Within transition-state theory on RPBE//r²SCAN+rVV10, the etch step (*Si)2(*SiH)Si• + BCl3(g) → (*Si)2(*SiH)SiCl + BCl2(g) (the dangling bond taking Cl from BCl3) on hydrogen-passivated Si(100)-2×1 surface with one hydrogen atom on each dimer atom (cell area 1.18 nm²) (remark: r2SCAN+rVV10 missed its lab check on barriers; semilocal DFT tends to lower or remove radicals' barriers) is found to have a log10 of the rate of passage through the TS in s⁻¹ per free site from the gas-phase reactant at 1 Torr and 25 °C of -19.4, a log10 of the rate of passage through the TS in s⁻¹ per free site from the gas-phase reactant at 1 Torr and 250 °C of -10.0 and a log10 of the rate of passage through the TS in s⁻¹ per free site from the gas-phase reactant at 1 Torr and 600 °C of -4.9.
The band of the rock of CH3 bonded to N (mixed with the antisymmetric deformation of CH3 bonded to N; the highest in wavenumber of 3 such; one mode per cell) at the reacting site after the step SiMe3(NMe2) → SiMe3* + NMe2* on bare β-Ga2O3(010) (1.4 nm² cell) was studied in r²SCAN+rVV10 (remark: such values missed their lab check in r2SCAN+rVV10; the product may have lower forms), where its ν̃_harm equals 1244 cm-1 and its harmonic freq. (deuterated, H → D) equals 1051 cm-1.
Within DFT-r2SCAN, the V_Nb–S complex in tetragonal NbAl₃ [I4/mmm, No. 139] (S coordinated by 8 Al) is found to have a lowest of the three local vibrational mode energies of S (host atoms fixed) of 32 meV, a S vibrational energy ħω (middle of three modes, frozen host lattice) of 32 meV and a highest of the three localised-mode energies of sulfur (frozen host) of 38 meV.
a free-standing (0001) film of 4 cation layers cut from hexagonal (P-3m1) La₂O₃ (per face, 3 O removed and 2 N added, repeated 1 times, per 53 Å² cell, 2×2 periodicity, orientation indexed to a = 3.9 Å, b = 3.9 Å, c = 6.1 Å) was studied in PBEsol on r²SCAN+rVV10 geometries (remark: not checked against measurements), where its surface energy γ (mean of both faces, relative to the crystal and free NH3 and H2O at 0 K) equals 2.81 J m-2, its energy relative to the bulk hexagonal (P-3m1) phase and free NH3 and H2O at 0 K equals 1172.2 meV per cation, its ΔE per 3 O → 2 N substitution (vs. bare film, NH₃ in, H₂O out, negative if favorable) equals 6.729 eV and its magnitude of the vacuum-level step across the film equals 0.00 eV.